Computed values

With OFR2, we obtain for a mercury-on-silver substitution (Hg_Ag) (site 2 of 3) in AgInNi2 [P-6m2, hexagonal] (substituted fraction x = 1/9) a DOS within ~0.4 eV of EF of 0.959 states/eV per atom. With WC, we obtain for a neutral gallium vacancy (V_Ga) (next to 10 Ga and 2 Mg) in Ga5Mg [R32, rhombohedral] (24-atom supercell) a DOS within ~0.4 eV of EF of 0.382 states/eV per atom.